{"compound": "low-density amorphous InGaZnO4 (5.53 g/cm³)", "system": "O atom (bonded to 1 In, 1 Ga and 1 Zn at 1.83 to 2.13 Å), quenched structure 2, no defects", "method": "LAK on r2SCAN geometries", "remark": "such values missed their lab check; a learned potential made the glass", "oxygen-17 quadrupolar coupling C_Q [MHz]": 4.59}